| formula | space group | case | method | remark | biaxial σ_ideal (true stress, first peak) [GPa] | engineering strain at the ideal biaxial strength [%] | ideal-strength-to-biaxial-modulus ratio |
|---|---|---|---|---|---|---|---|
| tetragonal niobium trialuminide | I4/mmm | D0₂₂ structure, equibiaxial tension in (001), normal direction relaxed | r²SCAN | not checked against measurements | 23.5 | 14 | 0.067 |